compound; symmetry; case; functional; remark; result
Li2Pd; P6/mmm; -; WC; -; "density of states within about 0.2 eV of the Fermi energy 0.237 states/eV per atom; mean carrier speed at the Fermi energy 8.415 10⁵ m/s"
Ga2NP; P-6m2; on the lattice of Al2NP; LDA; doubtful; density of states within about 0.2 eV of the Fermi energy 0.092 states/eV per atom
RhIrO4; Cmmm; at 8 GPa; PBEsol; -; density of states within about 0.2 eV of the Fermi energy 0.485 states/eV per atom
CoPt3Si4; Pm; -; LDA; -; density of states within about 0.2 eV of the Fermi energy 0.282 states/eV per atom